Computed values

DFT-HSE06 predicts that the (010) surface of Sr2ScBiO6 (P21/c) (11.6 Å film) has a theoretical lowest direct band-gap energy E<sub>dir</sub> of 2.779 eV.
DFT-r2SCAN predicts that a neutral Ca<sub>Al</sub> center (next to 10 Al) in CaRhAl<sub>11</sub> (P-1, no. 2) (26-atom cell) has a N(E) within ~0.4 eV of E<sub>F</sub> of 0.367 states/eV per atom.
DFT-r2SCAN gives a (11-20)-oriented surface of HgInPSe (R3m, no. 160) (10.5 Å film) a surface energy σ of 0.43 J/m².
DFT-r2SCAN gives VPO<sub>4</sub>F (P-1, no. 2) an a-axis lattice constant of 5.105 Å, a unit cell dimension b of 5.131 Å and a c-axis lattice parameter of 7.236 Å.
DFT-r2SCAN predicts that a Pb<sub>In</sub> center (site 2 of 2) in Sc<sub>3</sub>In<sub>2</sub>AlN<sub>6</sub> (Amm2, no. 38) (8.33% Pb) (remark: doubtful: the k-mesh, or the interpolation on it, may be too coarse) has an average distance from the impurity site to the 6 nearest atoms of 2.302 Å.
DFT-PBEsol predicts that a (100)-oriented surface of SrZn<sub>2</sub>Sn<sub>2</sub> (P2<sub>1</sub>/m, no. 11) (18.7 Å film) has a workfunction of 3.71 eV.
HISS+SOC gives gahnite (ZnAl<sub>2</sub>O<sub>4</sub>) a theoretical largest energy gap near the Fermi level of 7.246 eV and a theoretical E<sub>gap</sub> (HOMO-LUMO) of 7.246 eV.
DFT-r2SCAN predicts that AgIn5 (P4/mmm) has an a-axis lattice constant of 3.284 Å and a c-axis lattice parameter of 13.54 Å.
As measured, undoped LiNbO3 (trigonal, R3c) has a band gap of 4.2 eV (single crystal). DD-r2SCANH gives a S<sub>O</sub> center in ilmenite-type LiNbO<sub>3</sub> (1 in 24) a theoretical largest energy gap near the Fermi level of 4.944 eV and a theoretical E<sub>gap</sub> (HOMO-LUMO) of 4.944 eV.
PET-MAD-S 1.6 (machine-learned potential) gives Nb3CAs (Cmcm) a formation energy of -0.71 eV/atom.
r2SCAN+rVV10 predicts that CaNi<sub>4</sub>O<sub>8</sub> (R-3m, no. 166) has a largest single-site spin moment (m<sub>max</sub>) of 1.690 Bohr magnetons.
DFT-HSE06 predicts that a (11-20)-oriented surface of CaLaPd<sub>2</sub>As<sub>2</sub> (P-3m1, no. 164) (6.4 Å film) has a theoretical band-gap energy of 0.00 eV.
DFT-r2SCAN predicts that a (0001)-oriented film of Ge<sub>3</sub>N<sub>4</sub> (about 8 Å thick) has an IP of 6.22 eV.
DFT-r2SCAN predicts that a neutral Pt<sub>Mg</sub> center in MgZr<sub>2</sub>Pt (P4mm, no. 99) (32-atom cell) has an average outward relaxation of the first-neighbor shell around the defect of -0.025 Å and a largest displacement of a host atom of 0.302 Å.
DFT-PBEsol predicts that Sc<sub>2</sub>GaAlN<sub>4</sub> (C2/m, no. 12) has a bulk modulus B of 226 GPa.
CAM-B3LYP predicts that a neutral Va<sub>Te</sub> center in SrAl<sub>2</sub>Te<sub>4</sub> (I422, no. 97) (28-atom cell) has a theoretical largest energy gap near the Fermi level of 4.403 eV and a theoretical E<sub>gap</sub> (HOMO-LUMO) of 4.403 eV.
PET-OMat-S (machine-learned potential) predicts that PtNiGa (P-1) has a volume per atom of 13.6 Å³ per atom.
DFT-r2SCAN predicts that a (010)-oriented surface of SnGe<sub>3</sub> (Imm2, no. 44) (6.8 Å film, hydrogen-capped) has an IP of 4.51 eV.
DFT-r2SCAN gives the (110) surface of V4WIr5 (P4/mmm) (5.8 Å film) a N(E) within ~0.2 eV of E<sub>F</sub> of 1.068 states/eV per atom.
r2SCAN+D3(BJ) predicts that a 2D sheet of CaThBr<sub>6</sub> (Pmma, no. 51) (1 layer) (remark: doubtful: a label or description may not fit the structure that was computed) has a theoretical lowest direct band-gap energy E<sub>dir</sub> of 2.606 eV.
DFT-r2SCAN gives IrPt<sub>5</sub>Pd<sub>4</sub>Si<sub>5</sub> (C2, no. 5) (close pair) an a-axis lattice constant of 5.750 Å, a unit cell dimension b of 28.18 Å, a c-axis lattice parameter of 5.653 Å and a minimum Ir–Ir separation of 2.875 Å.
PET-OMAD-S (machine-learned potential) gives a (110)-oriented surface of AgCu<sub>3</sub> (P4/mmm, no. 123) (5.7 Å film) a surface energy σ of 1.56 J/m².
DFT-HSE06 gives a (100)-oriented surface of In<sub>5</sub>PAs<sub>2</sub>Sb<sub>2</sub> (Imm2, no. 44) (6.6 Å film) a theoretical band-gap energy of 0.91 eV.
DFT-r2SCAN predicts that the (010) surface of Sc2ZrNiAu2Al3 (Amm2) (6.2 Å film) has a surface energy σ of 1.74 J/m².
DFT-HSE06 predicts that RuPt (P4/mmm, no. 123) (remark: doubtful: it includes the strain energy of another functional's geometry) has a formation energy of 0.10 eV/atom.
r2SCAN+rVV10 predicts that Fe substituting for Co (site 1 of 4) in Sc3Co8Sn (P3m1) (1 in 24) has a N(E) within ~0.4 eV of E<sub>F</sub> of 0.852 states/eV per atom, a spin polarization ratio near the Fermi energy of -56.74 %, a total magnetization of the cell of 34.79 Bohr magnetons and a largest single-site spin moment (m<sub>max</sub>) of 2.768 Bohr magnetons.
BEEF-vdW gives a (0001)-oriented surface of Cu<sub>2</sub>Sn<sub>3</sub> (P6<sub>3</sub>/mmc, no. 194) (6.3 Å film) a N(E) within ~0.2 eV of E<sub>F</sub> of 0.635 states/eV per atom.
DFT (LDA) predicts that a (0001)-oriented surface of MgNi<sub>3</sub> (P6<sub>3</sub>/mmc, no. 194) (6.2 Å film) has a N(E) within ~0.2 eV of E<sub>F</sub> of 1.381 states/eV per atom, a spin polarization ratio near the Fermi energy of -62.59 %, a largest single-site spin moment (m<sub>max</sub>) of 0.548 Bohr magnetons, a magnetocrystalline anisotropy energy (positive for an easy axis) of -0.070 meV/atom, a MAE per unit area of the film (positive for easy axis) of -0.606 mJ/m² and a μ<sub>orb</sub> of the most magnetic element of 0.036 Bohr magnetons.
DFT (LDA) predicts that a (110)-oriented surface of Y<sub>2</sub>Ni<sub>3</sub> (Cmce, no. 64) (8.8 Å film) (remark: doubtful: it includes the strain energy of another functional's geometry) has a surface energy σ of 1.75 J/m².
DFT-r2SCAN gives Ga substituting for Zn in HfPd9Zn2 (P4/mmm) (1 in 4) a N(E) within ~0.4 eV of E<sub>F</sub> of 0.710 states/eV per atom.
HISS predicts that a Mn<sub>Pd</sub> center (10-fold site) in a sheet of Pd<sub>5</sub>SnSe<sub>2</sub> (1 in 20) (remark: doubtful) has a workfunction of 5.43 eV.
DFT-PBEsol predicts that a neutral Li vacancy in Na2LiRhH6 (P-3m1) (60-atom cell, from the pure elements) has an energy of formation of 3.94 eV.